Simulation summary

amorphous Al2O3 with 7.2 OH per nm², carrying the product of O-H* + WF6 → O-WF5* + HF, H2 adsorbed, 1.11 nm² cell / transition-state theory on ωB97M-V//r²SCAN+rVV10 (remark: not checked against measurements; one patch of a glass that a learned potential made; the precursor's own reaction is doubtful; the slab has a lower form) / base-10 logarithm of the rate constant for desorption of the intact molecule in s⁻¹ at 150 °C: 12.8 / base-10 logarithm of the rate constant for desorption of the intact molecule in s⁻¹ at 250 °C: 13.0